## fluorinated bixbyite In2O3(111), with 3.4 F per nm², reaction In(C2H5)2* + F* + C2H6(g) → In(C2H5)3* + HF(g) at a top In atom (originally bonded to 3 O and 3 F), 1.78 nm² cell
r²SCAN+rVV10 results
remark: not checked against measurements; a state may be metastable
reaction energy of the ligand's uptake: 2.45 eV

## fluorinated α-Al2O3(0001), with 15.3 F per nm², reaction Al(HCOO)2* + F* + HCOOH(g) → Al(HCOO)3* + HF(g) at a top Al atom (originally bonded to 3 O and 3 F), 1.37 nm² cell
HSE06-D3(BJ)//r²SCAN+rVV10 results
remark: not checked against measurements
reaction energy of the ligand's uptake: 0.35 eV

## Cl-covered monoclinic HfO₂(1̄11), 9.2 Cl atoms/nm², reaction Hf(acac)* + Cl* + Hacac(g) → Hf(acac)2* + HCl(g) at a top Hf atom (originally bonded to 4 O and 3 Cl), 1.31 nm² surface cell
rev-vdW-DF2//r²SCAN+rVV10 results
remark: not checked against measurements; includes the strain of a crowded layer; may include a rearrangement of the surface
reaction energy of the ligand's uptake: -0.17 eV

## five-coordinate site of α-AlF₃(011̄2), reaction Al* + F* + Sn(acac)2(g) → Al(acac)* + SnF(acac)(g) at a top Al atom (originally bonded to 5 F), 1.92 nm² surface cell
rev-vdW-DF2//r²SCAN+rVV10 results
remark: not checked against measurements
reaction energy of the ligand's uptake: -1.29 eV

## fluorinated β-Ga₂O₃(010) with 11.6 F/nm², reaction Ga(HCOO)2* + F* + HCOOH(g) → Ga(HCOO)3* + HF(g) at a top Ga atom (originally bonded to 3 F and 2 O), 1.37 nm² surface cell
rev-vdW-DF2//r²SCAN+rVV10 results
remark: not checked against measurements; a state may be metastable; the surface is metastable, as it has a lower form
reaction energy of the ligand's uptake: 0.17 eV

## β-ZrF4(100), reaction Zr(py)* + pyridine(g) → Zr(py)2* (py = pyridine) at a top Zr atom (originally bonded to 6 F), 1.54 nm² cell
rev-vdW-DF2//r²SCAN+rVV10 results
remark: not checked against measurements; a state may be metastable
reaction energy of the ligand's uptake: -0.87 eV

## amorphous HfF₄ (a-HfF₄), reaction HfCl3* + F* + HCl(g) → HfCl4* + HF(g) at a top Hf atom (originally bonded to 6 F), 1.39 nm² surface cell
HSE06-D3(BJ)//r²SCAN+rVV10 results
remark: not checked against measurements; a state may be metastable; one site of one small amorphous model
reaction energy of the ligand's uptake: 0.69 eV

## (1̄11) surface of β-ZrF₄, reaction Zr* + F* + HCOOH(g) → Zr(HCOO)* + HF(g) at a top Zr atom (originally bonded to 6 F), 1.80 nm² surface cell
r²SCAN+rVV10 results
remark: not checked against measurements
reaction energy of the ligand's uptake: 0.06 eV

## amorphous GaF3, reaction GaCl* + F* + SiCl4(g) → GaCl2* + SiFCl3(g) at a top Ga atom (originally bonded to 5 F), 1.39 nm² cell
ωB97M-V//r²SCAN+rVV10 results
remark: not checked against measurements; a state may be metastable; one site of one small amorphous model
reaction energy of the ligand's uptake: -0.63 eV